| Compound | Case | Functional | Remark | Reaction threshold energy from thermochemistry at 0 K [eV] |
|---|---|---|---|---|
| dissociative attachment process e + TeHI → I + TeH⁻ in the gas phase | - | B2GP-PLYP-D3(BJ)//ωB97X-D3(BJ) | not checked against measurements | -0.38 |
| electron-induced heterolytic cleavage WO2F → WO2⁺ + F⁻ in the gas phase | - | ωB97M-V//ωB97X-D3(BJ) | not checked against measurements | 11.74 |
| gas-phase dissociative ionization e⁻ + Cu(acac)(NCMe) → Cu(acac) + MeCN⁺ + 2 e⁻ | NCMe: acetonitrile, acac: acetylacetonato | PBE0-D3(BJ)//ωB97X-D3(BJ) | not checked against measurements | 13.02 |
| gas-phase dissociative attachment (e + NbCl4(NCO) → NCO⁻ + NbCl4) | - | r2SCAN-D4//ωB97X-D3(BJ) | not checked against measurements | -0.04 |
| reaction CuF(OH)(g) + e⁻ → Cu(OH)⁺(g) + F(g) + 2e⁻ | - | CCSD(T)//ωB97X-D3(BJ) | not checked against measurements | 13.19 |
| O⁻ production by DEA to gas-phase SOCl2 with SCl2 as the neutral fragment | - | CCSD(T)//ωB97X-D3(BJ) | not checked against measurements | 2.92 |
| dissociative attachment process e + TiOBr2 → Br + TiOBr⁻ in the gas phase | - | CCSD(T)//ωB97X-D3(BJ) | not checked against measurements; some of this molecule's thresholds have a large triples correction | 2.47 |
| reaction SiF(NH2)3(g) + e⁻ → Si(NH2)3⁺(g) + F(g) + 2e⁻ | - | B2GP-PLYP-D3(BJ)//ωB97X-D3(BJ) | not checked against measurements | 12.29 |
| dissociative ionization of gaseous TiCl(OH)3 by electron impact to give TiCl(OH)2 + OH⁺ + 2 e⁻ | - | r2SCAN-D4//ωB97X-D3(BJ) | not checked against measurements | 17.63 |
| gas-phase W(CO)2⁺ production via e⁻ + W(C6H6)(CO)2 → W(CO)2⁺ + C6H6 + 2e⁻ | - | B2GP-PLYP-D3(BJ)//ωB97X-D3(BJ) | not checked against measurements; a ground state's spin is unsure | 11.33 |
| gas-phase dissociative ionization e⁻ + nBuNH2 → CH3CH2CH2CHNH2 + H⁺ + 2 e⁻ | parent molecule: butylamine | ωB97M-V//ωB97X-D3(BJ) | - | 17.32 |
| gas-phase dissociative ionization e⁻ + W(O)Me2 → W(O)Me + CH3⁺ + 2 e⁻ | - | ωB97M-V//ωB97X-D3(BJ) | not checked against measurements; a ground state's spin is unsure | 13.05 |
| gas-phase ion-pair formation e⁻ + MoCl3(NCMe) → MoCl3⁻ + MeCN⁺ + e⁻ | NCMe: acetonitrile | PBE0-D3(BJ)//ωB97X-D3(BJ) | not checked against measurements | 10.20 |
| electron-impact ion-pair formation from gas-phase Co(SiH3) giving Co⁺ + SiH3⁻ | - | r2SCAN-D4//ωB97X-D3(BJ) | not checked against measurements | 9.11 |
| the gas-phase dissociative ionization e⁻ + HfCl3(NHtBu) → HfCl2(NHtBu) + Cl⁺ + 2 e⁻ | - | PBE0-D3(BJ)//ωB97X-D3(BJ) | not checked against measurements | 18.24 |
| electron-impact ion-pair formation from gas-phase Re(OH)3 yielding Re(OH)2⁺ and OH⁻ | - | PBE0-D3(BJ)//ωB97X-D3(BJ) | not checked against measurements; includes a large, rough spin-orbit shift; a ground state's spin is unsure | 10.02 |